Calculated properties

DFT-r2SCAN run on (101)-oriented nickel monoboride surface (I4_1/amd), Ni-terminated, with B and Ni beneath finished: surface energy = 2.39 J/m2
DFT-r2SCAN run on BaCaAu3 (Cmcm), (010) surface, ending in Ca over Au finished: surface energy = 0.65 J/m2
DFT-r2SCAN run on (101)-oriented tricalcium aluminate surface (I4/mmm), AlO-terminated, with O beneath finished: surface energy = 1.06 J/m2
DFT-r2SCAN run on (101)-oriented WNi4 surface (I4/m), Ni-terminated, with Ni and W beneath finished: surface energy = 3.10 J/m2
DFT-r2SCAN run on Fe3PtN (Pm-3m), (110) surface, ending in half a plane of Fe over FePtN finished: surface energy = 2.01 J/m2
r2SCAN+rVV10 run on (101)-oriented In2SnTe surface (I-42d), terminated by a half-occupied layer of In, with Te beneath finished: surface energy = 0.56 J/m2
DFT-r2SCAN run on (001)-oriented europium disilicide surface (I4_1/amd), terminated by a half-occupied layer of Eu, with Si beneath finished: surface energy = 1.18 J/m2
DFT-r2SCAN run on (101)-oriented Y6Co2Ga surface (Immm), terminated by a half-occupied layer of Ga, with YCo beneath finished: surface energy = 1.18 J/m2
DFT-r2SCAN run on (001)-oriented Ag5InF8 surface (C2/m), terminated by a half-occupied layer of Ag, with F beneath finished: surface energy = 0.35 J/m2
DFT-r2SCAN run on Pt3Al (I4/mcm), (110) surface, ending in half a plane of Pt over Pt finished: surface energy = 2.15 J/m2
DFT-r2SCAN run on HoCo2Ge2 (I4/mmm), (103) surface, ending in Co over Ge finished: surface energy = 1.31 J/m2
r2SCAN+U run on Fe(TeO3)F (P21/c), (001) surface, ending in F over FeO finished: surface energy = 0.69 J/m2
DFT-r2SCAN run on (010)-oriented orthorhombic lithium titanyl phosphate surface, terminated by a half-occupied layer of Li, with O beneath finished: surface energy = 0.96 J/m2
DFT-r2SCAN run on (001)-oriented ScGaO3 surface (C2/c), terminated by 3 O, with Ga beneath finished: surface energy = 1.46 J/m2
r2SCAN+U run on (010)-oriented TiVO4 surface (Cm), TiVO4-terminated, with TiVO4 beneath finished: surface energy = 0.76 J/m2
DFT-r2SCAN run on (001)-oriented CaRh2B2 surface (Fddd), Rh-terminated, with CaB2 beneath finished: surface energy = 1.97 J/m2
DFT-r2SCAN run on (31-1)-oriented Hf2Ti2N3 surface (C2/m), Ti-terminated, with Hf2N3 beneath finished: surface energy = 1.70 J/m2
DFT-r2SCAN run on (110)-oriented potassium pentafluoroaluminate surface (P4/mmm), terminated by a half-occupied layer of K, with F beneath finished: surface energy = 0.41 J/m2
r2SCAN+U run on (001)-oriented trirutile nickel tantalate surface, terminated by a half-occupied layer of NiO2, with TaO2 beneath finished: surface energy = 1.52 J/m2
DFT-r2SCAN run on (111)-oriented V6GeSb surface (Pm-3), terminated by a half-occupied layer of Ge, with 3 V beneath finished: surface energy = 2.27 J/m2
r2SCAN+rVV10 run on (010)-oriented AgInTeS surface (Cc), InTeS-terminated, with Ag beneath finished: surface energy = 0.47 J/m2
DFT-r2SCAN run on (010)-oriented Ca3Si2As4 surface (P2_1/c), Ca2As-terminated, with As beneath finished: surface energy = 0.86 J/m2
r2SCAN+U run on (001)-oriented alpha-manganese sulfate surface, terminated by a half-occupied layer of Mn, with O beneath finished: surface energy = 0.72 J/m2
DFT-r2SCAN run on (10-14)-oriented ScAl(BO3)2 surface (R-3), O-terminated, with O and B beneath finished: surface energy = 0.99 J/m2